{"compound": "RhCoNiAl3", "space_group": "P3m1", "system": "In substituting for Al (next to 6 Al, 3 Co, 2 Ni and 3 Rh), 5.56% In", "method": "MS-B86bl", "density of states N(E) averaged over approximately EF ± 0.4 eV [states/eV per atom]": 0.321, "spin polarization P close to the Fermi level [%]": 24.09, "largest atomic spin magnetic moment [μB]": 1.097}
{"compound": "YbCu4Cd", "space_group": "F-43m", "method": "v2-sregTM", "remark": "doubtful", "density of states N(E) averaged over approximately EF ± 0.4 eV [states/eV per atom]": 0.490}
{"compound": "CaAu2Al", "space_group": "Pnma", "system": "In_Al, 1 in 8", "method": "HISS", "density of states N(E) averaged over approximately EF ± 0.4 eV [states/eV per atom]": 0.260}
{"compound": "ZrIrGa5", "space_group": "P4/mmm", "system": "Ge_Ga (12-fold site), 1 in 20", "method": "DFT (LDA)", "density of states N(E) averaged over approximately EF ± 0.4 eV [states/eV per atom]": 0.382}